DFT results

harmonic transition-state theory on RPBE//rev-vdW-DF2 gives the reaction NH* + O* → OH* + N* on Rh(100) a log10 of the forward rate constant in s⁻¹ (200 °C, per site at unit coverages) of 3.0, a log10 of the forward rate constant in s⁻¹ (300 °C, per site at unit coverages) of 4.6, a log10 of the forward rate constant in s⁻¹ (400 °C, per site at unit coverages) of 5.7 and a log10 of the backward rate constant in s⁻¹ (300 °C, per site at unit coverages) of 4.8.

harmonic transition-state theory on optB88-vdW//rev-vdW-DF2 predicts that the reaction Mo((CH3)3CN)2(N(CH3)2)2* → Mo((CH3)3CN)(N(CH3)2)2* + (CH3)3CN* on Mo(321) precovered with 16.2 B per nm² (simulation cell of 1.67 nm² in the surface plane) (remark: the same calculation in rev-vdW-DF2 missed its lab check on clean surfaces' barriers; an adsorbed state may be short-lived; the barrier may be far too high, as the path may not begin at the reactant's lowest pose; the surface itself rearranges; only an estimate, as no saddle converged; may be too fast, as any rise to the separated fragments isn't counted) has a log10 of the forward rate constant in s⁻¹ (200 °C) of 5.4, a log10 of the forward rate constant in s⁻¹ (300 °C) of 6.7 and a log10 of the forward rate constant in s⁻¹ (400 °C) of 7.5.

harmonic transition-state theory on RPBE//rev-vdW-DF2 gives the reaction Ir(CH2CHCH2)3* → Ir(CH2CHCH2)2* + CH2CHCH2* on Ir(111) precovered with 5.6 CO per nm² (1.61 nm² cell) (remark: the barrier may be too high, as the path starts above the reactants' lowest state; no saddle was found on the path; may be too fast, as any rise to the separated fragments isn't counted; the reactant is unbound in this method, so this means little) a log10 of the forward rate constant in s⁻¹ (200 °C) of 3.5, a log10 of the forward rate constant in s⁻¹ (300 °C) of 5.3 and a log10 of the forward rate constant in s⁻¹ (400 °C) of 6.6.

harmonic transition-state theory on RPBE//rev-vdW-DF2 gives the formation of adsorbed 1,5-cyclooctadiene and O* from cyclo[CH(O)CH2CH2CHCHCH2CH2CH]* on Pt(111) (cod: 1,5-cyclooctadiene) a log10 of the forward rate constant in s⁻¹ (200 °C) of 1.9, a log10 of the forward rate constant in s⁻¹ (300 °C) of 4.0, a log10 of the forward rate constant in s⁻¹ (400 °C) of 5.4 and a log10 of the backward rate constant in s⁻¹ (300 °C, per site at unit coverages) of 1.7.

harmonic transition-state theory on RPBE//rev-vdW-DF2 predicts that the reaction CH3NH2* → CH3NH* + H* on Mo/Si-terminated tetragonal MoSi2(110) has a log10 of the forward rate constant in s⁻¹ (200 °C) of -0.9, a log10 of the forward rate constant in s⁻¹ (300 °C) of 1.5, a log10 of the forward rate constant in s⁻¹ (400 °C) of 3.2, a log10 of the backward rate constant in s⁻¹ (300 °C, per site at unit coverages) of 3.1 and a log10 of the reaction probability per collision from the gas (300 °C) of -9.7.

harmonic transition-state theory on RPBE//rev-vdW-DF2 gives the elementary step SiH3N(CH3)2* → SiH2N(CH3)2* + H* on the Ni/Si-terminated NiSi(111) surface precovered by 1.9 acac nm⁻² (1.54 nm² cell, acac: acetylacetonate) (remark: an adsorbed state may be short-lived; the saddle has no imaginary mode on a rigid slab; may be too fast, as any rise to the separated fragments isn't counted; the reactant is unbound in this method, so this means little) a log10 of the forward rate constant in s⁻¹ (200 °C) of 7.1, a log10 of the forward rate constant in s⁻¹ (300 °C) of 8.0 and a log10 of the forward rate constant in s⁻¹ (400 °C) of 8.6.

harmonic transition-state theory on optB88-vdW//rev-vdW-DF2 gives I abstraction from adsorbed Al(N(CH3)2)2I, yielding Al(N(CH3)2)2* + I*, on the Al-terminated (110) surface of D023 ZrAl3 (remark: the same calculation in rev-vdW-DF2 missed its lab check on barriers) a log10 of the forward rate constant in s⁻¹ (200 °C) of 8.9, a log10 of the forward rate constant in s⁻¹ (300 °C) of 9.6, a log10 of the forward rate constant in s⁻¹ (400 °C) of 10.0, a log10 of the backward rate constant in s⁻¹ (300 °C, per site at unit coverages) of 8.1 and a log10 of the reaction probability per collision from the gas (300 °C) of 0.0.

harmonic transition-state theory on r2SCAN+rVV10//rev-vdW-DF2 gives *Al(CH3)Cl → *Al(CH3) + *Cl on NiAl(100) (Al-terminated) (remark: the same calculation in rev-vdW-DF2 missed its lab check on barriers) a log10 of the forward rate constant in s⁻¹ (200 °C) of 11.3, a log10 of the forward rate constant in s⁻¹ (300 °C) of 11.6, a log10 of the forward rate constant in s⁻¹ (400 °C) of 11.8 and a log10 of the backward rate constant in s⁻¹ (300 °C, per site at unit coverages) of 5.9.

harmonic transition-state theory on RPBE//rev-vdW-DF2 gives H–P bond cleavage in adsorbed PH, leaving H* and P*, on Ni2Al3(10-11) with Al termination a log10 of the forward rate constant in s⁻¹ (200 °C) of 9.0, a log10 of the forward rate constant in s⁻¹ (300 °C) of 9.7, a log10 of the forward rate constant in s⁻¹ (400 °C) of 10.1 and a log10 of the backward rate constant in s⁻¹ (300 °C, per site at unit coverages) of 1.2.

harmonic transition-state theory on RPBE//rev-vdW-DF2 gives the surface dissociation step CH3CHO* + * → CH3CO* + H* on Al/Ru-terminated RuAl(110) a log10 of the forward rate constant in s⁻¹ (200 °C) of 13.0, a log10 of the forward rate constant in s⁻¹ (300 °C) of 13.0, a log10 of the forward rate constant in s⁻¹ (400 °C) of 13.0, a log10 of the backward rate constant in s⁻¹ (300 °C, per site at unit coverages) of 7.2 and a log10 of the reaction probability per collision from the gas (300 °C) of -0.4.

harmonic transition-state theory on RPBE//rev-vdW-DF2 predicts that the dissociation of adsorbed CH3I into adsorbed CH3 and I on Si/Ti-terminated C54 TiSi2(131) (a < b < c setting) has a log10 of the forward rate constant in s⁻¹ (200 °C) of 6.0, a log10 of the forward rate constant in s⁻¹ (300 °C) of 7.0, a log10 of the forward rate constant in s⁻¹ (400 °C) of 7.8, a log10 of the backward rate constant in s⁻¹ (300 °C, per site at unit coverages) of -4.3 and a log10 of the reaction probability per collision from the gas (300 °C) of -4.6.

harmonic transition-state theory on optB88-vdW//rev-vdW-DF2 gives the reaction Si3H8* + F* → SiH3SiH2SiH2* + HF* on Si-terminated TaSi2(10-12) precovered with 15.7 F per nm² (1.53 nm² cell) (remark: the same calculation in rev-vdW-DF2 missed its lab check on clean surfaces' barriers; the surface itself rearranges; the layer rearranges into a lower form than its reference; an adsorbed state may be short-lived; it may split as it lands; the layer rearranges into a higher form than its reference, and a lower one may exist; the layer has a lower arrangement that the search missed; the barrier may be far too high, as the path may not begin at the reactant's lowest pose; the search may have missed a lower arrangement of the layer; may include a further rebuilding of the surface) a log10 of the forward rate constant in s⁻¹ (200 °C, per site at unit coverages) of -25.0, a log10 of the forward rate constant in s⁻¹ (300 °C, per site at unit coverages) of -18.5 and a log10 of the forward rate constant in s⁻¹ (400 °C, per site at unit coverages) of -13.9.